{"formula": "reaction SiCl* → Cl* + Si* on Si-terminated tetragonal WSi2(112) precovered with 14.5 Si per nm²", "case": "1.24 nm² cell", "xc": "r2SCAN+rVV10//rev-vdW-DF2", "remark": "the same calculation in rev-vdW-DF2 missed its lab check on clean surfaces' barriers; the surface itself rearranges; the search may have missed a lower arrangement of the layer", "reverse activation barrier from the separately adsorbed products [eV]": 1.23, "energy of the transition state less that on the clean surface, both relative to the gas [eV]": 0.19}
{"formula": "loss of one H atom from adsorbed BH3 to the Ru(0001) surface, leaving BH2* and H*, at a fluorine precoverage of 11.8 atoms per nm²", "case": "1.02 nm² cell", "xc": "r2SCAN+rVV10//rev-vdW-DF2", "remark": "the same calculation in rev-vdW-DF2 missed its lab check on clean surfaces' barriers; the barrier may be too high, as the path starts above the reactants' lowest state", "reverse activation barrier from the separately adsorbed products [eV]": 0.40}
{"formula": "splitting of surface-bound Si3H8 into surface-bound SiH3SiH2SiH2 and H on the Co/Si-terminated (100) face of CoSi already carrying 4.3 PF3 adsorbates per square nanometer", "case": "1.17 nm² cell", "xc": "optB88-vdW//rev-vdW-DF2", "remark": "the same calculation in rev-vdW-DF2 missed its lab check on clean surfaces' barriers; an adsorbed state may be short-lived", "reverse activation barrier from the separately adsorbed products [eV]": 0.19}
{"formula": "decomposition of adsorbed CH3OH to adsorbed CH3 and adsorbed OH on Ir(111) with 9.7 preadsorbed O atoms per nm²", "case": "1.03 nm² cell", "xc": "RPBE//rev-vdW-DF2", "remark": "the layer rearranges into a higher form than its reference, and a lower one may exist; the barrier may be too high, as the path starts above the reactants' lowest state; the search may have missed a lower arrangement of the layer", "reverse activation barrier from the separately adsorbed products [eV]": 1.60}
{"formula": "the reaction Si3H8* + Br* → SiH3SiH2SiH2* + HBr* on Si-terminated Mo3Si(110) precovered with 7.4 Br per nm²", "case": "1.35 nm² cell", "xc": "r2SCAN+rVV10//rev-vdW-DF2", "remark": "the same calculation in rev-vdW-DF2 missed its lab check on clean surfaces' barriers; the barrier may be too high, as the path starts above the reactants' lowest state; the layer rearranges into a higher form than its reference, and a lower one may exist", "reverse activation barrier from the separately adsorbed products [eV]": 1.97}
{"formula": "dissociation of adsorbed CH2C(O)CHCCH into adsorbed CH2CCHCCH and O on Al/Ir-terminated IrAl(110) with 11.7 preadsorbed Al atoms per nm²", "case": "1.02 nm² cell", "xc": "RPBE//rev-vdW-DF2", "remark": "the surface itself rearranges; an adsorbed state may be short-lived", "reverse activation barrier from the separately adsorbed products [eV]": 1.89}
{"formula": "the reaction SiH3CH3* → CH3* + SiH3* on Ru/Si-terminated CsCl-type RuSi(110) precovered with 3.1 PF3 per nm²", "case": "0.97 nm² cell", "xc": "optB88-vdW//rev-vdW-DF2", "remark": "the same calculation in rev-vdW-DF2 missed its lab check on clean surfaces' barriers; the surface itself rearranges", "reverse activation barrier from the separately adsorbed products [eV]": 0.65, "energy of the transition state relative to the gas-phase reactant [eV]": -0.02, "energy of the transition state less that on the clean surface, both relative to the gas [eV]": 0.08}
{"formula": "bond-breaking step N2O* → NO* + nitrogen adatom on molybdenum (110) with a preadsorbed CH2CHCH2 density of 2.7 nm⁻²", "case": "1.12 nm² cell", "xc": "r2SCAN+rVV10//rev-vdW-DF2", "remark": "the same calculation in rev-vdW-DF2 missed its lab check on clean surfaces' barriers", "reverse activation barrier from the separately adsorbed products [eV]": 2.54, "energy of the transition state relative to the gas-phase reactant [eV]": -2.84}
{"formula": "the reaction AlH(CH3)2* → Al(CH3)2* + H* on Al-terminated Al3Ti(110) precovered with 3.6 N(CH3)2 per nm²", "case": "1.4 nm² cell", "xc": "rev-vdW-DF2", "remark": "this method missed its lab check on clean surfaces' barriers; the layer rearranges into a higher form than its reference, and a lower one may exist; an adsorbed state may be short-lived; only an estimate, as no saddle converged", "reverse activation barrier from the separately adsorbed products [eV]": 0.13}
{"formula": "Si2H6* → SiH3SiH2* + H* on Rh(211) with 1.7 hfac ligands per nm² preadsorbed", "case": "1.78 nm² cell, hfac: hexafluoroacetylacetonate", "xc": "optB88-vdW//rev-vdW-DF2", "remark": "the same calculation in rev-vdW-DF2 missed its lab check on clean surfaces' barriers; the layer rearranges into a higher form than its reference, and a lower one may exist; an adsorbate has partly split; an adsorbed state may be short-lived; the layer has a lower arrangement that the search missed; the search may have missed a lower arrangement of the layer; the saddle is mainly another motion than the bond's breaking", "reverse activation barrier from the separately adsorbed products [eV]": 2.87}
{"formula": "the reaction SiH4* → SiH3* + H* on Ni/Si-terminated NiSi(111) precovered with 8.6 CO per nm²", "case": "1.16 nm² cell", "xc": "RPBE//rev-vdW-DF2", "remark": "the surface itself rearranges; the layer rearranges into a higher form than its reference, and a lower one may exist; the barrier may be too low, as DFT didn't follow the whole path", "reverse activation barrier from the separately adsorbed products [eV]": 2.12, "energy of the transition state relative to the gas-phase reactant [eV]": 1.92}
{"formula": "the reaction SiH3Cl* → SiH3* + Cl* on Si-terminated IrSi(011) (axes b < a < c) precovered with 5.1 F per nm²", "case": "1.57 nm² cell", "xc": "optB88-vdW//rev-vdW-DF2", "remark": "the same calculation in rev-vdW-DF2 missed its lab check on clean surfaces' barriers", "reverse activation barrier from the separately adsorbed products [eV]": 2.43, "energy of the transition state relative to the gas-phase reactant [eV]": 1.11}
{"formula": "SiH2Cl2* → SiHCl2* + H* on the Si-terminated CoSi2(111) surface with 1.8 PF3/nm² preadsorbed", "case": "1.12 nm² cell", "xc": "RPBE//rev-vdW-DF2", "reverse activation barrier from the separately adsorbed products [eV]": 1.22, "energy of the transition state relative to the gas-phase reactant [eV]": 0.81}
{"formula": "Si2H6* → SiH3SiH2* + H* on the Si-terminated TaSi2(10-12) surface with 7.9 CH3/nm² preadsorbed", "case": "1.53 nm² cell", "xc": "rev-vdW-DF2", "remark": "this method missed its lab check on clean surfaces' barriers; the surface itself rearranges; the layer rearranges into a higher form than its reference, and a lower one may exist; an adsorbed state may be short-lived; the layer has a lower arrangement that the search missed; the barrier may be too low, as DFT didn't follow the whole path", "reverse activation barrier from the separately adsorbed products [eV]": 1.43}
{"formula": "reaction HCl* → Cl* + H* on Si-terminated PtSi(011) (axes b < a < c) precovered with 7.6 Pt per nm²", "case": "1.58 nm² cell", "xc": "optB88-vdW//rev-vdW-DF2", "remark": "the same calculation in rev-vdW-DF2 missed its lab check on clean surfaces' barriers; the surface itself rearranges; the layer rearranges into a lower form than its reference; the layer has a lower arrangement that the search missed; the saddle has no imaginary mode on a rigid slab", "reverse activation barrier from the separately adsorbed products [eV]": 1.50}
{"formula": "splitting of surface-bound AlH(CH3)2 into surface-bound Al(CH3)2 and H on the Al/Ni-terminated (110) face of NiAl already carrying 7.5 CH3 adsorbates per square nanometer", "case": "0.94 nm² cell", "xc": "r2SCAN+rVV10//rev-vdW-DF2", "remark": "the same calculation in rev-vdW-DF2 missed its lab check on clean surfaces' barriers; the layer rearranges into a higher form than its reference, and a lower one may exist; an adsorbed state may be short-lived; the layer rearranges into a lower form than its reference; the layer has a lower arrangement that the search missed; counts from the reactant's rearranged layer; the top may be too high, as its layer is in a higher form than the reactant's", "reverse activation barrier from the separately adsorbed products [eV]": 0.16}
{"formula": "reaction Si3H8* → SiH3SiH2* + SiH3* on Ni-terminated δ-Ni2Si(100) (axes b < a < c) precovered with 5.7 CO per nm²", "case": "1.05 nm² cell", "xc": "rev-vdW-DF2", "remark": "this method missed its lab check on clean surfaces' barriers; the layer rearranges into a higher form than its reference, and a lower one may exist; the barrier may be too high, as the path starts above the reactants' lowest state", "reverse activation barrier from the separately adsorbed products [eV]": 2.23}